Formula & Symmetry & Functional & Shear modulus [GPa] & Young's modulus [GPa] & Poisson ratio & Density [g/cm³] & Hydrostatic bulk modulus [GPa] & Universal anisotropy index & observed \\
\hline
orthorhombic Rh$_6$Cr$_5$As & Immm, no. 71 & r²SCAN & 101 & 258 & 0.28 & 9.64 & 194 & 0.82 & - \\
cubic Rh$_2$FeMg & Fm$\bar{3}$m, no. 225 & r²SCAN & 81.7 & 212 & 0.29 & 8.56 & 172 & 0.25 & - \\
ThP2O7 & Pa-3 & r²SCAN & 30.1 & 83.0 & 0.38 & 3.72 & 114 & 0.67 & density 4.06 g/cm³ (α, cubic, powder) \\
rhombohedral strontium uranate & - & r²SCAN & 55.4 & 148 & 0.33 & 7.86 & 147 & 1.5 & - \\
triclinic Ga$_2$Cs$_4$Se$_5$ & P$\bar{1}$, no. 2 & r²SCAN+rVV10 & 6.8 & 17.8 & 0.32 & 4.54 & 14.2 & 3.9 & - \\
orthorhombic CuRu$_3$Zr$_4$ & Pmmm, no. 47 & r²SCAN & 63.7 & 170 & 0.34 & 8.77 & 173 & 0.34 & - \\
YCrWO6 & P-31c & r²SCAN+U & 75.6 & 197 & 0.30 & 6.38 & 161 & 0.46 & - \\
LiNbO3-type LiOsO3 & R3c & r²SCAN & 101 & 253 & 0.25 & 8.33 & 171 & 1.1 & - \\
TiSn2O6 & P42/mnm & r²SCAN & 104 & 270 & 0.29 & 6.10 & 213 & 1.5 & - \\
tetragonal Ga$_2$Au$_2$La & I4/mmm, no. 139 & r²SCAN & 31.9 & 86.3 & 0.35 & 10.7 & 97.7 & 0.51 & - \\
tetragonal FeMo$_4$V$_5$ & P4/mmm, no. 123 & r²SCAN & 76.3 & 204 & 0.34 & 8.23 & 212 & 0.88 & - \\
monoclinic AlNiLa & C2/m, no. 12 & r²SCAN & 33.7 & 86.8 & 0.29 & 5.95 & 66.7 & 2.9 & - \\